- ZnCdAsCl (P3m1): LDA atomic volume 24 Å³/atom
- Ru$_{7}$Nb$_{5}$AlTi (Amm2), +1% uniaxial strain parallel to [010]: PET-OMAD-S (machine-learned potential) atomic volume 15 Å³/atom